DFT results

HSE06 on r2SCAN geometries predicts that an O atom (bonded to 1 In, 2 Ga and 1 Zn; 3.54 Å from the defect) at interstitial H (charge -1; as H on metal; nearest metals Zn at 1.6 Å, Zn at 1.8 Å, Ga at 2.5 Å, Zn at 3.1 Å and In at 3.2 Å) in non-crystalline In–Ga–Zn oxide with [In]:[Ga]:[Zn] = 1:3:6 (remark: such values missed their lab check; a learned potential made the glass; usually not the lowest form at this charge) has a nuclear quadrupole coupling constant C_Q of ¹⁷O of -1.51 MHz.
LAK on r2SCAN geometries gives an O atom (bonded to 3 In and 1 Ga; 3.90 Å from the defect) at an O vacancy holding two H (charge +2; as one H on metal and a hydroxyl; the missing O was bonded to 2 In and 1 Ga; nearest metals Ga at 1.8 Å, In at 2.1 Å, In at 2.5 Å, Ga at 2.9 Å and Zn at 3.1 Å) in non-crystalline In–Ga–Zn oxide with [In]:[Ga]:[Zn] = 2:3:1 (remark: such values missed their lab check; a learned potential made the glass) a nuclear quadrupole coupling constant C_Q of ¹⁷O of -0.96 MHz.
LAK on r2SCAN geometries predicts that an O atom (neighbours Ga at 1.98 Å (which has 4 O), In at 2.15 Å (5 O), In at 2.22 Å (5 O), In at 2.27 Å (5 O); 2.7 Å from the defect) at an O vacancy (charge 0; the missing O was bonded to 4 In; nearest metals In at 1.5 Å, In at 2.2 Å, In at 2.2 Å, In at 2.5 Å and In at 3.7 Å) in indium gallium oxide (amorphous, 3 In per 1 Ga) (remark: such values missed their lab check; a learned potential made the glass) has a nuclear quadrupole coupling constant C_Q of ¹⁷O of 2.23 MHz and a ηQ of 0.17.
LAK on r2SCAN geometries gives an O atom (bonded to 2 Ga and 1 Zn; 3.61 Å from the defect) at interstitial H (charge -1; as H on metal; nearest metals Zn at 1.6 Å, Zn at 1.8 Å, Ga at 2.8 Å, Zn at 2.9 Å and Zn at 2.9 Å) in amorphous Ga-Zn oxide (Ga:Zn = 1:1) (remark: such values missed their lab check; a learned potential made the glass; usually not the lowest form at this charge) a nuclear quadrupole coupling constant C_Q of ¹⁷O of 3.77 MHz.
HSE06 on r2SCAN geometries predicts that an O atom (bonded to 4 In; 3.67 Å from the defect) at interstitial H (charge -1; as a hydroxyl; nearest metals Ga at 2.5 Å, In at 2.5 Å, In at 2.9 Å, In at 2.9 Å and Ga at 2.9 Å) in indium gallium oxide (amorphous, 2 In per 1 Ga) (remark: such values missed their lab check; a learned potential made the glass; metals trap two of the electrons, and in HSE06 such forms are almost never as stable as charge +1; includes a lasting rearrangement of the glass) has a nuclear quadrupole coupling constant C_Q of ¹⁷O of 2.38 MHz.
r2SCAN with semicore states predicts that an O atom (bonded to 4 In at 2.10 to 2.43 Å) in indium zinc oxide (amorphous, 5 In per 1 Zn) (defect-free, melt-quenched sample 3) (remark: such values missed their lab check; a learned potential made the glass) has a nuclear quadrupole coupling constant C_Q of ¹⁷O of 4.82 MHz.
r2SCAN with semicore states gives an O atom (bonded to 5 Zn at 1.97 to 2.46 Å) in indium zinc oxide (amorphous, 1 In per 5 Zn) (defect-free, melt-quenched sample 4) (remark: such values missed their lab check; a learned potential made the glass) a nuclear quadrupole coupling constant C_Q of ¹⁷O of 1.81 MHz.
LAK on r2SCAN geometries predicts that an O atom (bonded to 3 In and 1 Zn; to 2 In and 2 Zn without the defect; 3.05 Å from the defect) at an O vacancy holding one H (charge -1; as H on metal; the missing O was bonded to 4 Zn; nearest metals Zn at 1.6 Å, Zn at 1.6 Å, Zn at 1.8 Å, Zn at 2.1 Å and Zn at 3.3 Å) in indium zinc oxide (amorphous, 1 In per 2 Zn) (remark: such values missed their lab check; a learned potential made the glass; it may ionize in a larger cell; metals trap two of the electrons, and in HSE06 such forms are almost never as stable as charge +1; the sign means little, as η is near 1) has a nuclear quadrupole coupling constant C_Q of ¹⁷O of -1.05 MHz.
r2SCAN with semicore states gives an O atom (bonded to 3 In at 2.10 to 2.18 Å) in non-crystalline In–Ga–Zn oxide with [In]:[Ga]:[Zn] = 10:1:1 (defect-free, melt-quenched sample 6) (remark: such values missed their lab check; a learned potential made the glass) a nuclear quadrupole coupling constant C_Q of ¹⁷O of 2.41 MHz.
DFT (r2SCAN) gives an O atom (bonded to 1 In and 3 Zn; 3.74 Å from the defect) at an O vacancy (charge +2; the missing O was bonded to 2 In and 2 Zn; nearest metals Zn at 2.1 Å, In at 2.2 Å, In at 2.6 Å, Zn at 2.8 Å and Zn at 3.1 Å) in non-crystalline In–Ga–Zn oxide with [In]:[Ga]:[Zn] = 5:1:6 (remark: such values missed their lab check; a learned potential made the glass; the sign means little, as η is near 1) a nuclear quadrupole coupling constant C_Q of ¹⁷O of -1.50 MHz and a ηQ of 0.90.
HSE06 on r2SCAN geometries predicts that an O atom (bonded to 3 In and 1 Zn; 2.81 Å from the defect) at an O vacancy with one H 2.8 Å away (charge -1; as H on metal; the missing O was bonded to 1 In, 1 Ga and 2 Zn; the metals nearest to the vacant site are Ga at 1.5 Å, In at 1.8 Å, Zn at 2.7 Å, Zn at 2.9 Å and Zn at 3.0 Å) in amorphous In-Ga-Zn oxide (In:Ga:Zn = 3:1:2) (remark: such values missed their lab check; a learned potential made the glass; it may ionize in a larger cell; metals trap two of the electrons, and in HSE06 such forms are almost never as stable as charge +1) has a nuclear quadrupole coupling constant C_Q of ¹⁷O of -2.01 MHz.
LAK on r2SCAN geometries predicts that an O atom (bonded to 4 Zn; 2.49 Å from the defect) at an O vacancy holding one H (charge +1; as H on metal; the missing O was bonded to 1 Ga and 2 Zn; nearest metals Zn at 1.7 Å, Zn at 1.8 Å, Ga at 2.9 Å, Zn at 3.0 Å and Zn at 3.5 Å) in amorphous Ga-Zn oxide (Ga:Zn = 1:5) (remark: such values missed their lab check; a learned potential made the glass) has a nuclear quadrupole coupling constant C_Q of ¹⁷O of 3.60 MHz.
HSE06 on r2SCAN geometries predicts that an O atom (bonded to 3 In and 1 Zn; 2.73 Å from the defect) at an O vacancy holding two H (charge +2; as one H on metal and a hydroxyl; the missing O was bonded to 4 In; nearest metals In at 1.9 Å, In at 2.4 Å, In at 2.5 Å, In at 2.9 Å and Zn at 3.5 Å) in amorphous In-Zn oxide (In:Zn = 2:1) (remark: such values missed their lab check; a learned potential made the glass) has a nuclear quadrupole coupling constant C_Q of ¹⁷O of -2.10 MHz.
DFT (r2SCAN) gives an O atom (bonded to 3 Ga; 3.47 Å from the defect) at an O vacancy (charge +2; the missing O was bonded to 3 Ga; nearest metals Ga at 1.9 Å, Ga at 1.9 Å, Ga at 2.0 Å, Ga at 3.5 Å and Ga at 3.6 Å) in amorphous In-Ga oxide (In:Ga = 1:5) (remark: such values missed their lab check; a learned potential made the glass) a nuclear quadrupole coupling constant C_Q of ¹⁷O of 5.74 MHz and a ηQ of 0.49.
LAK on r2SCAN geometries predicts that an O atom (neighbours Ga at 1.85 Å (which has 5 O), In at 2.09 Å (5 O), In at 2.12 Å (4 O); 2.53 Å from the defect) at an O vacancy holding one H (charge +1; as H on metal; the missing O was bonded to 2 In, 1 Ga and 1 Zn; nearest metals In at 2.0 Å, In at 2.1 Å, Ga at 2.7 Å, Zn at 2.9 Å and Zn at 3.0 Å) in non-crystalline In–Ga–Zn oxide with [In]:[Ga]:[Zn] = 3:2:1 (remark: such values missed their lab check; a learned potential made the glass) has a nuclear quadrupole coupling constant C_Q of ¹⁷O of 4.71 MHz and a ηQ of 0.05.
HSE06 on r2SCAN geometries predicts that an O atom (bonded to 3 Ga; 3.11 Å from the defect) at an O vacancy holding one H (charge +1; as H on metal; the missing O was bonded to 2 Ga and 2 Zn; nearest metals Ga at 2.2 Å, Zn at 2.4 Å, Ga at 2.4 Å, Zn at 2.6 Å and Ga at 3.5 Å) in gallium zinc oxide (amorphous, 2 Ga per 1 Zn) (remark: such values missed their lab check; a learned potential made the glass; the sign means little, as η is near 1) has a nuclear quadrupole coupling constant C_Q of ¹⁷O of 4.28 MHz.
r2SCAN with semicore states predicts that an O atom (bonded to 1 Ga and 3 Zn at 1.84 to 2.09 Å) (the lower in coupling of 2 such) in gallium zinc oxide (amorphous, 1 Ga per 2 Zn) (defect-free, melt-quenched sample 3) (remark: such values missed their lab check; a learned potential made the glass; the sign means little, as η is near 1) has a nuclear quadrupole coupling constant C_Q of ¹⁷O of 2.14 MHz.
LAK on r2SCAN geometries gives an O atom (of a hydroxyl; neighbours Ga at 1.84 Å (which has 4 O), Ga at 1.95 Å (5 O); H at 0.977 Å; 0.98 Å from the defect) at interstitial H (charge +1; as a hydroxyl; nearest metals Ga at 2.4 Å, Ga at 2.4 Å, Ga at 2.8 Å, Zn at 2.9 Å and Ga at 3.0 Å) in amorphous Ga-Zn oxide (Ga:Zn = 5:1) (remark: such values missed their lab check; a learned potential made the glass) a nuclear quadrupole coupling constant C_Q of ¹⁷O of 7.30 MHz and a ηQ of 0.75.
DFT (r2SCAN) gives an O atom (bonded to 2 Ga and 1 Zn; 3.16 Å from the defect) at an O vacancy (charge +2; the missing O was bonded to 2 Ga and 1 Zn; nearest metals Ga at 1.9 Å, Zn at 2.6 Å, Ga at 2.6 Å, Ga at 3.3 Å and Zn at 3.4 Å) in non-crystalline In–Ga–Zn oxide with [In]:[Ga]:[Zn] = 1:3:2 (remark: such values missed their lab check; a learned potential made the glass) a nuclear quadrupole coupling constant C_Q of ¹⁷O of -4.46 MHz and a ηQ of 0.49.
HSE06 on r2SCAN geometries predicts that an O atom (bonded to 2 In, 1 Ga and 1 Zn; to 1 In, 1 Ga and 1 Zn without the defect; 3.60 Å from the defect) at an O vacancy with one H 2.3 Å away (charge +1; as H on metal; the missing O was bonded to 1 In, 1 Ga and 2 Zn; the metals nearest to the vacant site are Ga at 2.0 Å, Zn at 2.2 Å, Zn at 2.4 Å, In at 3.0 Å and Ga at 3.1 Å) in amorphous-phase InGaZnO₄ (remark: such values missed their lab check; a learned potential made the glass; the sign means little, as η is near 1) has a nuclear quadrupole coupling constant C_Q of ¹⁷O of -2.76 MHz.
LAK on r2SCAN geometries gives an O atom (bonded to 3 In; 2.73 Å from the defect) at an O vacancy with one H 2.6 Å away (charge -1; as H on metal; the missing O was bonded to 3 In; the metals nearest to the vacant site are In at 1.7 Å, In at 1.8 Å, In at 2.3 Å, In at 3.1 Å and Ga at 3.4 Å) in non-crystalline In–Ga–Zn oxide with [In]:[Ga]:[Zn] = 2:1:1 (remark: such values missed their lab check; a learned potential made the glass; it may ionize in a larger cell; metals trap two of the electrons, and in HSE06 such forms are almost never as stable as charge +1) a nuclear quadrupole coupling constant C_Q of ¹⁷O of 2.49 MHz.
LAK on r2SCAN geometries predicts that an O atom (bonded to 1 In, 1 Ga and 1 Zn; 3.06 Å from the defect) at an O vacancy (charge 0; the missing O was bonded to 2 In and 1 Ga; nearest metals In at 1.6 Å, Ga at 1.7 Å, In at 2.2 Å, In at 3.1 Å and Zn at 3.5 Å) in non-crystalline In–Ga–Zn oxide with [In]:[Ga]:[Zn] = 3:1:1 (remark: such values missed their lab check; a learned potential made the glass) has a nuclear quadrupole coupling constant C_Q of ¹⁷O of 4.08 MHz.
r2SCAN with semicore states gives an O atom (bonded to 1 In and 2 Ga at 1.86 to 2.09 Å) (the higher in coupling of 2 such) in indium gallium oxide (amorphous, 1 In per 2 Ga) (defect-free, melt-quenched sample 8) (remark: such values missed their lab check; a learned potential made the glass) a nuclear quadrupole coupling constant C_Q of ¹⁷O of 4.83 MHz.
HSE06 on r2SCAN geometries gives an O atom (bonded to 2 In, 1 Ga and 1 Zn; 2.84 Å from the defect) at an O vacancy holding one H (charge +1; as H on metal; the missing O was bonded to 1 Ga and 3 Zn; nearest metals Zn at 1.8 Å, Zn at 1.8 Å, Zn at 2.2 Å, Ga at 2.7 Å and Zn at 3.3 Å) in amorphous In-Ga-Zn oxide (In:Ga:Zn = 1:1:2) (remark: such values missed their lab check; a learned potential made the glass) a nuclear quadrupole coupling constant C_Q of ¹⁷O of -3.36 MHz.
DFT (r2SCAN) gives an O atom (bonded to 4 Zn; 3.36 Å from the defect) at an O vacancy (charge +2; the missing O was bonded to 2 In and 2 Zn; nearest metals Zn at 2.4 Å, In at 2.5 Å, Zn at 2.7 Å, In at 2.8 Å and Zn at 2.9 Å) in indium zinc oxide (amorphous, 1 In per 1 Zn) (remark: such values missed their lab check; a learned potential made the glass) a nuclear quadrupole coupling constant C_Q of ¹⁷O of 2.66 MHz and a ηQ of 0.39.
LAK on r2SCAN geometries gives an O atom (bonded to 3 In and 1 Zn at 2.00 to 2.23 Å) in non-crystalline In–Ga–Zn oxide with [In]:[Ga]:[Zn] = 5:1:3 (defect-free, melt-quenched sample 6) (remark: such values missed their lab check; a learned potential made the glass; the sign means little, as η is near 1) a nuclear quadrupole coupling constant C_Q of ¹⁷O of -1.34 MHz.
HSE06 on r2SCAN geometries gives an O atom (bonded to 1 In, 2 Ga and 1 Zn; 2.51 Å from the defect) at an O vacancy holding two H (charge 0; as two H on metals; the missing O was bonded to 1 In, 1 Ga and 1 Zn; nearest metals Zn at 2.1 Å, Ga at 2.2 Å, In at 2.6 Å, Ga at 2.8 Å and Zn at 3.1 Å) in amorphous In-Ga-Zn oxide (In:Ga:Zn = 1:4:1) (remark: such values missed their lab check; a learned potential made the glass) a nuclear quadrupole coupling constant C_Q of ¹⁷O of 1.69 MHz.
LAK on r2SCAN geometries predicts that an O atom (neighbours Ga at 1.86 Å (which has 4 O), Zn at 2.00 Å (4 O), In at 2.17 Å (6 O), In at 2.57 Å (4 O); 3.58 Å from the defect) at an O vacancy holding one H (charge -1; as H on metal; the missing O was bonded to 1 In and 2 Zn; nearest metals Zn at 1.2 Å, In at 1.8 Å, Zn at 2.0 Å, Zn at 3.2 Å and Zn at 3.3 Å) in non-crystalline In–Ga–Zn oxide with [In]:[Ga]:[Zn] = 2:1:3 (remark: such values missed their lab check; a learned potential made the glass; it may ionize in a larger cell; metals trap two of the electrons, and in HSE06 such forms are almost never as stable as charge +1) has a nuclear quadrupole coupling constant C_Q of ¹⁷O of 2.12 MHz and a ηQ of 0.29.
r2SCAN with semicore states gives an O atom (bonded to 2 In, 1 Ga and 1 Zn at 1.85 to 2.58 Å) in non-crystalline In–Ga–Zn oxide with [In]:[Ga]:[Zn] = 2:1:2 (defect-free, melt-quenched sample 6) (remark: such values missed their lab check; a learned potential made the glass) a nuclear quadrupole coupling constant C_Q of ¹⁷O of 3.64 MHz.
DFT (r2SCAN) predicts that an O atom (neighbours In at 2.01 Å (which has 5 O), In at 2.05 Å (6 O), In at 2.24 Å (5 O); 3.49 Å from the defect) at an O vacancy holding one H (charge -1; as H on metal; the missing O was bonded to 3 In; nearest metals In at 2.0 Å, In at 2.1 Å, In at 2.3 Å, In at 3.1 Å and In at 3.3 Å) in non-crystalline In–Ga–Zn oxide with [In]:[Ga]:[Zn] = 4:1:1 (remark: such values missed their lab check; a learned potential made the glass; metals trap two of the electrons, and in HSE06 such forms are almost never as stable as charge +1; includes a lasting rearrangement of the glass) has a nuclear quadrupole coupling constant C_Q of ¹⁷O of -5.44 MHz and a ηQ of 0.71.
LAK on r2SCAN geometries gives an O atom (bonded to 2 In and 2 Ga; 3.55 Å from the defect) at an O vacancy holding one H (charge +1; as H on metal; the missing O was bonded to 2 In, 1 Ga and 1 Zn; nearest metals Zn at 2.0 Å, In at 2.2 Å, In at 2.3 Å, Ga at 2.5 Å and In at 3.3 Å) in non-crystalline In–Ga–Zn oxide with [In]:[Ga]:[Zn] = 1:2:1 (remark: such values missed their lab check; a learned potential made the glass) a nuclear quadrupole coupling constant C_Q of ¹⁷O of 1.90 MHz.
LAK on r2SCAN geometries predicts that an O atom (neighbours In at 2.07 Å (which has 5 O), In at 2.12 Å (6 O), In at 2.15 Å (6 O); 2.21 Å from the defect) at an O vacancy (charge +2; the missing O was bonded to 3 In; nearest metals In at 2.0 Å, In at 2.1 Å, In at 2.2 Å, In at 3.4 Å and In at 3.6 Å) in amorphous-phase In₂O₃ (remark: such values missed their lab check; a learned potential made the glass) has a nuclear quadrupole coupling constant C_Q of ¹⁷O of 4.73 MHz and a ηQ of 0.50.